Q: What does WC give for ordered Cu₂HgGeTe₃.₅S₀.₅ (P1, No. 1) (remark: doubtful: it includes the strain energy of another functional's geometry)?
A: The energy of mixing from Cu2HgGeS4 and Cu2HgGeTe4 in the Pmn21 structure is 11.52 meV/atom.

Q: What does WC give for Cu4Hg2Ge2Te3S5 (Pm) (remark: doubtful: it includes the strain energy of another functional's geometry)?
A: The energy of mixing from Cu2HgGeS4 and Cu2HgGeTe4 in the Pmn21 structure is 38.96 meV/atom.